Simulation summary

| Crystal | System | Method | Result |
|---|---|---|---|
| second intermediate in the aqueous cleavage of the Ge-H bond of Ge(SiH3)(OH)2-H (a cluster model of SiGe) by OH⁻ | 3 further explicit waters, etchant at 1 mol/L, associative path; at this point: with the bond broken and a new group on the center | B3LYP-D4/C-PCM | length of the Ge–H bond to the leaving group 3.654 Å |
| transition state in the aqueous cleavage of the Ge-H bond of GeH(SiH3)2-H (a cluster model of SiGe) by OH⁻ | 3 further explicit waters, etchant at 1 mol/L, direct path with no adduct; at this point: Ge-O forms, Ge-H breaks and H transfer | B3LYP-D4/C-PCM | length of the Ge–H bond to the leaving group 2.223 Å; absolute value of the imaginary frequency 1166 cm^-1; interatomic distance r(Ge-O) for the developing bond 1.903 Å; ∠(incoming group···central atom–leaving group) 179 ° |
| the transition state in the aqueous oxidation of the Ge-H bond of GeH2(GeH3)-H (a cluster model of germanium) by HO2⁻ | 3 further explicit waters, etchant at 1 mol/L, one-step oxidation; at this point: Ge-O forms, H-O forms, Ge-H breaks and O-O breaks | B3LYP-D4/C-PCM | length of the Ge–H bond to the leaving group 1.663 Å; absolute value of the imaginary frequency 766 cm^-1; interatomic distance r(Ge-O) for the developing bond 2.799 Å; ∠(incoming group···central atom–leaving group) 15 ° |
| second transition state in the aqueous cleavage of the Ge-H bond of GeH(GeH3)F-H (a cluster model of germanium) by water | 3 further explicit waters, in pure water, associative path; at this point: Ge-H breaks and 4 H transfers | B3LYP-D4/C-PCM | length of the Ge–H bond to the leaving group 1.812 Å; absolute value of the imaginary frequency 1026 cm^-1 |
| second intermediate in the aqueous cleavage of the Ge-H bond of Ge(SiH3)F2-H (a cluster model of SiGe) by OH⁻ | 3 further explicit waters, etchant at 1 mol/L, associative path; at this point: with the bond broken and a new group on the center | B3LYP-D4/C-PCM | length of the Ge–H bond to the leaving group 3.488 Å; germanium–oxygen distance in the new bond 1.765 Å; ∠(new ligand–central atom–leaving group) 40 ° |
| gaseous GeHMe3 | - | PBE0-D3(BJ) | r(Ge-H) between the central atom and the ligand 1.539 Å; r(Ge-C) between the central atom and the ligand 1.950 Å; intrinsic atomic orbital charge on the central Ge 0.86 e; net Bader charge on the Ge center 1.55 e |
| intermediate in the aqueous cleavage of the Ge-H bond of Ge(GeH3)2(SiH3)-H (a cluster model of SiGe) by OH⁻ | 3 further explicit waters, etchant at 1 mol/L, direct path with no adduct; at this point: with the bond broken and a new group on the center | B3LYP-D4/C-PCM | length of the Ge–H bond to the leaving group 3.449 Å; germanium–oxygen distance in the new bond 1.838 Å; ∠(new ligand–central atom–leaving group) 41 ° |
| the first transition state in the aqueous cleavage of the Ge-H bond of Ge(GeH3)2(OH)-H (a cluster model of germanium) by OH⁻ | 3 further explicit waters, etchant at 1 mol/L, associative path; at this point: Ge-O forms and H transfer | B3LYP-D4/C-PCM | length of the Ge–H bond to the leaving group 1.539 Å; absolute value of the imaginary frequency 865 cm^-1; interatomic distance r(Ge-O) for the developing bond 2.713 Å; ∠(incoming group···central atom–leaving group) 77 ° |
| first intermediate in the aqueous cleavage of the Ge-H bond of Ge(GeH3)F2-H (a cluster model of germanium) by HF2⁻ | 3 further explicit waters, etchant at 1 mol/L, associative path; at this point: adduct | B3LYP-D4/C-PCM | length of the Ge–H bond to the leaving group 1.533 Å |
| gaseous GeH2Me⁻ | singlet, anion of: dihydrido(methyl)germanium | ωB97X-D3(BJ) | distance from central Ge to ligand H 1.614 Å; distance between Ge and C 2.051 Å; C–Ge–H valence angle 96 °; H-Ge-H bond angle 94 ° |
| the first intermediate in the aqueous cleavage of the Ge-H bond of GeH(GeH3)2-H (a cluster model of germanium) by water (helped by ethylenediamine) | 3 further explicit waters, etchant at 1 mol/L, associative path; at this point: adduct | B3LYP-D4/C-PCM | length of the Ge–H bond to the leaving group 1.543 Å; germanium–oxygen distance in the new bond 2.062 Å; ∠(new ligand–central atom–leaving group) 86 ° |
| gas-phase ligand-exchange TS for GeH4 + SiH3N(CH3)2 → GeH3N(CH3)2 + SiH4 | along the singlet reaction coordinate | ωB97X-D3(BJ) | length of the breaking Ge–H bond 1.83 Å; Mayer bond index of the breaking Ge···H bond 0.44; length of the breaking Si–N bond 1.86 Å; Mayer bond index of the breaking Si···N bond 0.74; Ge···N separation in the nascent bond 2.03 Å; MBO of the forming Ge–N bond 0.57 |
| transition state in the aqueous oxidation of the Ge-H bond of GeH(GeH3)2-H (a cluster model of germanium) by peracetic acid with HF | 3 further explicit waters, etchant at 1 mol/L, its parts already together, one-step oxidation; at this point: Ge-O forms, H-O forms, Ge-H breaks and O-O breaks | B3LYP-D4/C-PCM | length of the Ge–H bond to the leaving group 1.632 Å; absolute value of the imaginary frequency 781 cm^-1; interatomic distance r(Ge-O) for the developing bond 3.006 Å; ∠(incoming group···central atom–leaving group) 9 ° |
| second intermediate in the aqueous cleavage of the Ge-H bond of Ge(OH)3-H by OH⁻ | 3 further explicit waters, etchant at 1 mol/L, associative path; at this point: with the bond broken and a new group on the center | B3LYP-D4/C-PCM | length of the Ge–H bond to the leaving group 4.264 Å |
| gaseous GeH3(NCO)⁺ | doublet, cation of: (isocyanato)germane | ωB97X-D3(BJ) | distance from central Ge to ligand H 1.518 Å; distance between Ge and N 1.982 Å; smallest H–Ge–H bond angle 117 °; largest angle subtended at Ge by two H atoms 119 °; smallest H–Ge–N bond angle 96 °; maximum bond angle θ(H-Ge-N) 101 ° |
| gaseous GeHF2⁺ | singlet, cation of: difluorogermyl radical | ωB97X-D3(BJ) | distance between Ge and H 1.512 Å; distance from central Ge to ligand F 1.661 Å; F-Ge-F bond angle 113 °; F–Ge–H valence angle 124 ° |